Calculated properties

Q: What does r2SCAN+rVV10 give for interstitial molybdenum (Mo_i) in antimonselite (Sb2Se3)?
A: The Bader charge of the Mo atom in charge state +6 is 1.26 e, the Bader charge of the Mo atom in charge state +5 is 1.27 e, the Bader charge of the Mo atom in charge state +4 is 1.21 e, the Bader charge of the Mo atom in charge state +3 is 1.13 e, the Bader charge of the Mo atom in charge state -2 is 0.78 e and the Bader charge of the Mo atom in charge state -3 is 0.67 e.